Simulation summary

K2CdSiTe4 [I-42m] was studied in PBEsol, where its directional harmonic mean hole mass ⟨1/m$_{h}$*⟩⁻¹ equals 0.640 m_0, its G$_{VRH}$ equals 10.38 GPa, its VRH Young's modulus equals 26.52 GPa, its C$_{11}$ equals 32.15 GPa and its C$_{12}$ equals 13.29 GPa. Hg2Zn3SeS2Te2 [Cm] was studied in r2SCAN (remark: doubtful), where its directional harmonic mean hole mass ⟨1/m$_{h}$*⟩⁻¹ equals 0.480 m_0. Within mTASK, Cl$_{6}$PdTl$_{2}$ [Fm-3m] (remark: doubtful) is found to have a directional harmonic mean hole mass ⟨1/m$_{h}$*⟩⁻¹ of 2.522 m_0. Within rev-vdW-DF2, F$_{6}$Pb$_{2}$Sr [Immm] (remark: doubtful) is found to have a directional harmonic mean hole mass ⟨1/m$_{h}$*⟩⁻¹ of 3.236 m_0.